Simulation summary

Ag4Cu in P4/nmm, (100) surface, 5.7 Å film; DFT-PBEsol (remark: doubtful: the cells may differ in a second way, such as a distortion that only some of them made, so their differences needn't come from the stated change); work function: 4.45 eV
monoclinic Mn₂Ni₄Zn₃ (001) in C2/m, film 14.7 angstroms in thickness; HISS (remark: doubtful); work function: 4.02 eV
tetragonal Cr₂As (100) in P4/nmm, film 5.2 angstroms in thickness; MS0 (remark: doubtful); work function: 4.20 eV
rhombohedral Sr₂RhGa (112̄0) in R3m, film 6.4 angstroms in thickness; DFT-HSE06; work function: 2.91 eV
Y5Cu4Al in P4/mmm, (110) surface, 7.3 Å film; DFT-HSE06; work function: 3.28 eV
Sr2MgSn in Fm-3m, (110) surface, 8.5 Å film; r²SCAN+D3(BJ)-ATM (remark: doubtful); work function: 3.17 eV
tetragonal Zr₈Au (100) in I4/mmm, film 19.1 angstroms in thickness; DFT-HSE06; work function: 3.38 eV
Sc₃SiSe, slab cut parallel to the (100) plane, ≈15-Å-thick layer with the outermost Sc substituted by Fe, indices in the ordered crystal's lattice basis; DFT-r2SCAN (remark: doubtful); work function: 4.31 eV
cubic Sc₂Ir₆B (111) in Fm3̄m, film 13.8 angstroms in thickness; DFT-HSE06; work function: 5.22 eV
monoclinic Ag₈Sn₃ (100) in C2/m, film 13.6 angstroms in thickness; DFT-HSE06; work function: 4.16 eV
tetragonal CaIrNiP₂ (100) in I4̄m2, film 9.9 angstroms in thickness; TM; work function: 3.96 eV
tetragonal Ti₄Co₅Cu (110) in P4/mmm, film 8.4 angstroms in thickness; HSEsol; work function: 4.51 eV
YbHg2, (11-20) film, about 10 Å thick, with Au for the outermost Hg; DFT-HSE06; work function: 3.67 eV
Sc₂O, slab cut parallel to the (101) plane, t ≈ 12 Å, outermost Sc atoms replaced with La; HISS+SOC; work function: 2.57 eV
Ag3Br2Cl2 in P-1, (110) surface, 9.2 Å film; mBEEF; work function: 6.56 eV
tetragonal TiCoAgAl (110) in P4mm, film 16.1 angstroms in thickness; rVV10; work function: 4.39 eV
Nb₂C, slab cut parallel to the (010) plane, t ≈ 8 Å, outermost Nb atoms replaced with Ti; DFT-r2SCAN; work function: 3.27 eV
CaY8 in I4/mmm, (110) surface, 7.5 Å film; DFT-HSE06; work function: 2.75 eV
GdHg in Pm-3m, (110) surface, 10.4 Å film; DFT-HSE06; work function: 3.45 eV
tetragonal YbAu₂ (110) in I4/mmm, film 12.9 angstroms in thickness; DFT-r2SCAN; work function: 3.42 eV
trigonal NiAgCu₂Al₆ (112̄0) in P3m1, film 6.2 angstroms in thickness; DFT-r2SCAN; work function: 4.63 eV
tetragonal ScZrRuIn (110) in P4mm, film 4.5 angstroms in thickness; HISS (remark: doubtful); work function: 4.00 eV
LaRhGe, slab cut parallel to the (112̄0) plane, ≈8-Å-thick layer with the outermost Ge substituted by Sn, indices in the ordered crystal's lattice basis; DFT-HSE06; work function: 4.10 eV
orthorhombic Ni₅Ga₆ (001) in Immm, film 17.8 angstroms in thickness; vdW-DF-C09; work function: 4.59 eV
orthorhombic Sr₃Al₂Sn₂ (100) in Immm, film 8.9 angstroms in thickness; rev-vdW-DF2; work function: 3.43 eV
FeAs, slab cut parallel to the (001) plane, ~9 Å thick; HISS (remark: not the ground state; doubtful); work function: 5.02 eV
orthorhombic V₃C (010) in Pnma, film 13.1 angstroms in thickness; HISS; work function: 3.90 eV
tetragonal Rh₂WO₆ (001) in P4₂/mnm, film 18.0 angstroms in thickness; rev-vdW-DF2; work function: 4.66 eV
tetragonal Zr₄Zn₃Al (110) in P4/mmm, film 10.8 angstroms in thickness; DFT-PBEsol; work function: 3.90 eV
rhombohedral Pt₃Ni₄ (112̄0) in R3m, film 5.3 angstroms in thickness; DFT-PBEsol; work function: 5.05 eV
ScPt2In in Fm-3m, (110) surface, 4.6 Å film; vdW-DF3-opt1 (remark: doubtful); work function: 4.17 eV
monoclinic ordered Hf₀.₆Zr₀.₄S₁.₂Te₀.₈ in Cm, 2D sheet, N = 2 layers; rVV10; work function: 5.11 eV